Crystal & Space group & Theory & Result \\
\hline
Rb$_{3}$HoEr$_{2}$O$_{6}$ & C2/m & r2SCAN meta-GGA & electron effective mass for density of states calculations 1.3 m0; conduction band effective density of states N$_{c}$ at 300 K 3.7e+19 cm^-3; energy separation to the next conduction band 0.93 eV; hole effective mass 2.2 m0; m*$_{DOS}$,h 6.6 m0; effective density of states at the valence band edge at 300 K 4.3e+20 cm^-3 \\
CuInTi4Se8 & R3m & r2SCAN meta-GGA & electron effective mass for density of states calculations 9.3 m0; conduction band effective density of states N$_{c}$ at 300 K 7.1e+20 cm^-3; separation between the lowest conduction band and the next one of the same spin 0.00 eV; hole effective mass 8.1 m0; m*$_{DOS}$,h 13 m0; effective density of states at the valence band edge at 300 K 1.1e+21 cm^-3 \\
C$_{24}$H$_{38}$N$_{8}$O$_{8}$ & P$\bar{1}$ & r²SCAN+rVV10 & electron effective mass for density of states calculations 9.2 m0; conduction band effective density of states N$_{c}$ at 300 K 7e+20 cm^-3; energy separation to the next conduction band 1.02 eV; hole effective mass 13 m0; m*$_{DOS}$,h 8.2 m0; effective density of states at the valence band edge at 300 K 5.9e+20 cm^-3 \\
Ag$_{3}$Bi$_{3}$TiS$_{8}$ & R$\bar{3}$m & r2SCAN meta-GGA & electron effective mass for density of states calculations 6.4 m0; conduction band effective density of states N$_{c}$ at 300 K 4.1e+20 cm^-3; energy separation to the next conduction band 0.02 eV; hole effective mass 0.26 m0; m*$_{DOS}$,h 0.68 m0; effective density of states at the valence band edge at 300 K 1.4e+19 cm^-3 \\
CsHg4I & F-43m & r2SCAN meta-GGA & electron effective mass for density of states calculations 0.085 m0; conduction band effective density of states N$_{c}$ at 300 K 6.2e+17 cm^-3; energy separation to the next conduction band 1.72 eV; hole effective mass 0.93 m0; m*$_{DOS}$,h 6.3 m0; effective density of states at the valence band edge at 300 K 3.9e+20 cm^-3 \\
KAg2MnCl8 & P-1 & r²SCAN+U+rVV10 & electron effective mass for density of states calculations 4.9 m0; conduction band effective density of states N$_{c}$ at 300 K 2.8e+20 cm^-3; separation between the lowest conduction band and the next one of the same spin 0.20 eV; hole effective mass 3.0 m0; m*$_{DOS}$,h 6.4 m0; effective density of states at the valence band edge at 300 K 4.1e+20 cm^-3 \\
C$_{19}$H$_{19}$NO & Cc & r²SCAN+rVV10 & electron effective mass for density of states calculations 2.6 m0; conduction band effective density of states N$_{c}$ at 300 K 1.1e+20 cm^-3; energy separation to the next conduction band 0.08 eV; hole effective mass 6.2 m0; m*$_{DOS}$,h 11 m0; effective density of states at the valence band edge at 300 K 9e+20 cm^-3 \\
Ra$_{2}$GdCu$_{2}$CoO$_{7}$ & Pmmm & r²SCAN+U & electron effective mass for density of states calculations 1.3 m0; conduction band effective density of states N$_{c}$ at 300 K 3.6e+19 cm^-3; separation between the lowest conduction band and the next one of the same spin 0.01 eV; hole effective mass 0.62 m0; m*$_{DOS}$,h 2.9 m0; effective density of states at the valence band edge at 300 K 1.3e+20 cm^-3 \\